r²SCAN with independent particles and HSE06's gap, at 2000 nm gives trigonal CsHgScSe3 in P3m1, no. 156 (gap: HSE06, wavelength: 2000, thickness: 500) a refractive index at 2000 nm, if that lies below the direct gap of 2.60 and a birefringence at 2000 nm, if that lies below the direct gap of 0.001.